DFT results

We ran HSE06 on InGaO3 [R32] and found that its calculated minimum direct band gap is 3.456 eV. In experiments on InGaO3 (β-Ga2O3 type, C2/m), the band gap is 3.3 eV (approximate).
When Sr2NF [R-3m] is calculated with optB88-vdW, the calculated minimum direct band gap is 1.599 eV.